DFT results

- MgSb2F8 in C2/m, no. 12: r2SCAN+rVV10 bulk modulus 30.7 GPa
- lithium strontium plutonium chloride (Li2SrPuCl8) in P2/m, no. 10: r2SCAN+rVV10 Pu spin moment magnitude (with SOC) 3.65 μ_B, spin contribution to the total magnetic moment with SOC 3.84 μB per formula unit
- C2H8MnN10 in P21: r2SCAN+rVV10 incompressibility 23 GPa
- Sn4As3P in P4/mmm, no. 123: r²SCAN atomic volume 23.2 A^3/atom